First-principles data

gaseous YH3⁻, doublet, anion of: yttrium trihydride by ωB97X-D3(BJ) => r(Y-H) (center to ligand) 2.049 Å, bond angle ∠(H–Y–H) 109 deg
gaseous YH2(OH), name: dihydrido(hydroxo)yttrium by ωB97X-D3(BJ) => r(Y-H) (center to ligand) 2.018 Å, Y–O interatomic distance 1.999 Å, bond angle ∠(H–Y–H) 121 deg, bond angle ∠(H–Y–O) 119 deg